DFT results

| formula | symmetry | system | functional | remark | result | observed |
|---|---|---|---|---|---|---|
| Y3Sc3RhPbSi | P-6 | -2.4% biaxial strain in the (0001) plane | AM05 | doubtful: the average over energy may be far from the value at the Fermi level itself, and can even change the other way | mean density of states in a window of roughly ±0.2 eV centred on EF 1.065 states/eV per atom | - |
| Nb4Al3 | P6/mmm | - | mBEEF | - | formation energy from the elements -0.3 eV per atom | - |
| CaAl2As2 | R-3m | +1.8% shear strain between [1-100] and [11-20] | PET-OMat-S (machine-learned potential) | - | ΔE vs. the undeformed cell 1.118 meV per atom; shear stress component 0.846 GPa | - |
| NaLiMgZrSe4 | P2/m | -0.5% uniaxial strain along [100] | vdW-DF-cx | - | calculated minimum direct band gap 0.558 eV | - |
| TiV2Fe | Immm | - | r²SCAN | - | D_calc 6.572 g/cm³; mean nearest-neighbour distance 2.502 Å; unit-cell edge length a 2.937 Å; lattice parameter b 4.042 Å; cell parameter along the c axis 8.754 Å; mean distance between the iron site and the 8 closest atoms 2.525 Å | - |
| HoSCl | Pmmn | +1.5% uniaxial strain along [001], other dimensions held | rev-vdW-DF2 | doubtful | ΔE vs. the undeformed cell 0.143 meV per atom | - |
| indium oxide | Pnma | - | HSE06 | - | unit-cell edge length a 5.779 Å; lattice parameter b 3.184 Å; cell parameter along the c axis 13.15 Å; D_calc 7.624 g/cm³; mean nearest-neighbour distance 2.115 Å | In2O3 (phase not stated): density = 7.179 g/cm³ (cubic) |
| SnGeS3 | - | 2D form, +3% biaxial strain in its plane | r²SCAN | - | mean nearest-neighbour distance 2.295 Å; z_max − z_min of the atomic positions 6.988 Å; minimum first-shell coordination distance d_min of S 2.199 Å; largest S–ligand distance in the first coordination shell 2.254 Å | - |